ordered Al0.75Ga0.25P0.25As0.5Sb0.25 [P1]
functional: PBE0
remark: doubtful: it includes the strain energy of another functional's geometry
ΔH_mix relative to Ga4PAs2Sb (I-4) and Al4PAs2Sb (I-4): 2.005 meV per atom